Crystal & Case & Functional & Result \\
\hline
gas-phase TS for MoF6 + Si(OH)(NH2)3 → Mo(OSi(NH2)3)F5 + HF & singlet path; second reactant: a molecular model of a silanol on nitride; surface modeled: silicon nitride & ωB97X-D3(BJ) & breaking Mo–F bond length 2.20 Å; Mayer bond order of the scissile molybdenum–fluorine bond 0.52; breaking H–O bond length 1.24 Å; Mayer bond order of the scissile hydrogen–oxygen bond 0.37; length of the developing molybdenum–oxygen bond 1.97 Å; forming-bond Mo-O Mayer BO 0.80 \\
gas-phase abstraction from MoF5 by SiH3 to form MoF4 and SiH3F & - & ωB97X-D3(BJ) & r(Mo–F) of the reacting bond in the first reactant 1.81 Å; first-reactant Mayer bond order for the Mo–F bond that undergoes reaction 0.96; Mo partial charge in the first reactant (Hirshfeld scheme) 1.08 e \\
gaseous MoFCl⁺ & quartet, cation of: chlorofluoromolybdenum & ωB97X-D3(BJ) & distance between the molybdenum and fluorine atoms 1.790 Å; distance between the molybdenum and chlorine atoms 2.152 Å; Cl–Mo–F angle 134 ° \\
intermediate in the gas-phase ligand-exchange reaction MoF6 + AlCl3 → MoClF5 + AlCl2F & singlet state, old and new bonds both present & ωB97X-D3(BJ) & d(Mo–F) for the bond broken by the reaction 2.14 Å; MBO(Mo–F) for the bond broken during the reaction 0.37; d(Al–Cl) for the bond broken by the reaction 2.23 Å; MBO(Al–Cl) for the bond broken during the reaction 0.69; d(Mo–Cl) for the bond formed by the reaction 2.59 Å; MBO(Mo–Cl) for the bond formed during the reaction 0.71 \\
MoO2F2 + SiH2Cl2 → MoO2ClF + SiH2ClF ligand-exchange transition state in the gas phase & on the S = 0 spin surface & ωB97X-D3(BJ) & breaking Mo–F bond length 2.17 Å; Mayer bond order of the scissile molybdenum–fluorine bond 0.28; breaking Si–Cl bond length 2.38 Å; Mayer bond order of the scissile silicon–chlorine bond 0.56; length of the developing molybdenum–chlorine bond 2.41 Å; forming-bond Mo-Cl Mayer BO 0.67 \\
product complex of the gas-phase reaction MoOF4 + Si(OH)3(Si(OH)3) → MoO(Si(OH)3)F3 + SiF(OH)3 & singlet; second reactant: a molecular model of an oxygen vacancy, which is an Si-Si bond; surface modeled: silica & ωB97X-D3(BJ) & d(Mo–F) for the bond broken by the reaction 4.04 Å; MBO(Mo–F) for the bond broken during the reaction 0.00; distance between the two Si atoms of the breaking bond 4.07 Å; Mayer index for the Si–Si bond that undergoes scission 0.00; d(Mo–Si) for the bond formed by the reaction 2.57 Å; MBO(Mo–Si) for the bond formed during the reaction 0.84 \\
gas-phase ligand-exchange reaction MoO2F2 + Zn(C2H5)2 → MoO2(C2H5)F + Zn(C2H5)F & - & ωB97X-D3(BJ) & r(Mo–F) of the reacting bond in the first reactant 1.84 Å; first-reactant Mayer bond order for the Mo–F bond that undergoes reaction 0.82; Mo partial charge in the first reactant (Hirshfeld scheme) 1.10 e; d(Zn–C) of the reacting bond in the second reactant 1.96 Å; Mayer bond index for the Zn-C bond that reacts in the second reactant 0.97; q_Hirshfeld(Zn) in reactant 2 0.48 e \\
gaseous MoF2Cl2⁻ & quartet, anion of: dichlorodifluoromolybdenum & ωB97X-D3(BJ) & distance from central Mo to ligand F 1.895 Å; distance from central Mo to ligand Cl 2.402 Å; angle subtended at Mo by two Cl atoms 150 °; Cl–Mo–F angle 96 °; angle subtended at Mo by two F atoms 130 ° \\
gaseous MoF4(NH2)⁺ & singlet, cation of: amidotetrafluoromolybdenum & ωB97X-D3(BJ) & distance from central Mo to ligand F 1.792 Å; distance between the molybdenum and nitrogen atoms 1.846 Å; smallest F–Mo–F bond angle 93 °; largest F–Mo–F bond angle 169 °; narrowest F–Mo–N angle 84 °; widest angle at molybdenum between Mo–F and Mo–N bonds 117 ° \\
gas-phase insertion TS for MoF6 + SiCl2 → Mo(SiCl2F)F5 & on the S = 0 spin surface & ωB97X-D3(BJ) & breaking Mo–F bond length 1.87 Å; Mayer bond order of the scissile molybdenum–fluorine bond 0.82; length of the developing molybdenum–silicon bond 3.33 Å; forming-bond Mo-Si Mayer BO 0.24; length of the developing silicon–fluorine bond 2.58 Å; forming-bond Si-F Mayer BO 0.06 \\
pre-reaction complex of the gas-phase protolysis MoOF4 + CH3OH → MoO(CH3O)F3 + HF & spin multiplicity 1 & ωB97X-D3(BJ) & d(Mo–F) for the bond broken by the reaction 1.86 Å; MBO(Mo–F) for the bond broken during the reaction 0.87; d(H–O) for the bond broken by the reaction 0.97 Å; MBO(H–O) for the bond broken during the reaction 0.95; d(Mo–O) for the bond formed by the reaction 2.37 Å; MBO(Mo–O) for the bond formed during the reaction 0.28 \\
the transition state of the gas-phase protolysis MoF6 + H2O2 → Mo(OOH)F5 + HF & singlet path & ωB97X-D3(BJ) & breaking Mo–F bond length 2.20 Å; Mayer bond order of the scissile molybdenum–fluorine bond 0.48; breaking H–O bond length 1.28 Å; Mayer bond order of the scissile hydrogen–oxygen bond 0.37; length of the developing molybdenum–oxygen bond 2.11 Å; forming-bond Mo-O Mayer BO 0.78 \\
gas-phase ligand-exchange reaction MoF6 + SiH2Cl2 → MoHF5 + SiHCl2F & - & ωB97X-D3(BJ) & r(Mo–F) of the reacting bond in the first reactant 1.82 Å; first-reactant Mayer bond order for the Mo–F bond that undergoes reaction 0.97; Mo partial charge in the first reactant (Hirshfeld scheme) 1.15 e; d(Si–H) of the reacting bond in the second reactant 1.47 Å; Mayer bond index for the Si-H bond that reacts in the second reactant 0.94; q_Hirshfeld(Si) in reactant 2 0.35 e \\
gas-phase reaction MoOF4 + Si(O)(OSiH3)2 → MoO(OSiF(OSiH3)2)F3 & second reactant: a molecular model of a silanone, which is an Si=O; surface modeled: silica & ωB97X-D3(BJ) & r(Mo–F) of the reacting bond in the first reactant 1.84 Å; first-reactant Mayer bond order for the Mo–F bond that undergoes reaction 0.90; Mo partial charge in the first reactant (Hirshfeld scheme) 1.13 e \\
formation of Mo(SiCl2F)F5 from MoF6 and SiCl2 via gas-phase insertion & - & ωB97X-D3(BJ) & r(Mo–F) of the reacting bond in the first reactant 1.82 Å; first-reactant Mayer bond order for the Mo–F bond that undergoes reaction 0.97; Mo partial charge in the first reactant (Hirshfeld scheme) 1.15 e \\
intermediate in the gas-phase ligand-exchange reaction MoO2F2 + Al(CH3)2Cl → MoO2ClF + Al(CH3)2F & singlet state, old and new bonds both present & ωB97X-D3(BJ) & d(Mo–F) for the bond broken by the reaction 2.13 Å; MBO(Mo–F) for the bond broken during the reaction 0.32; d(Al–Cl) for the bond broken by the reaction 2.34 Å; MBO(Al–Cl) for the bond broken during the reaction 0.50; d(Mo–Cl) for the bond formed by the reaction 2.45 Å; MBO(Mo–Cl) for the bond formed during the reaction 0.67 \\